rev-vdW-DF2 gives an antiparallel heterostructure with CdI2-type ZnBr2 as the upper layer and SnSe2 as the lower layer, AbC BaC stacked (bottom-up stacking notation, uppercase anions, strained into a commensurate 1×1 cell) (remark: not checked against measurements; sensitive to the choice of valence shells) a stacking energy ΔE_stack relative to the AbC AcB registry of 2.33 meV per unit cell and a perpendicular distance between facing atomic planes of neighbouring layers of 3.181 Å.
optB86b-vdW predicts that ZrSSe (S-Zr-Se from the top) on HfSe2 halfway between AbC AcB and AbC BaC stacking (bottom-up stacking notation, uppercase anions, strained into a commensurate 1×1 cell) (remark: not checked against measurements; sensitive to the choice of valence shells) has a stacking energy ΔE_stack relative to the AbC AcB registry of 13.25 meV per unit cell and a perpendicular distance between facing atomic planes of neighbouring layers of 3.185 Å.
optB86b-vdW predicts that an antiparallel MgI2 homobilayer with the stacking sequence AbC CbA (stacking written from the bottom layer up, anion sites capitalized) (remark: not checked against measurements; sensitive to the choice of valence shells) has a stacking energy ΔE_stack relative to the AbC AcB registry of 71.10 meV per unit cell and a perpendicular distance between facing atomic planes of neighbouring layers of 4.159 Å.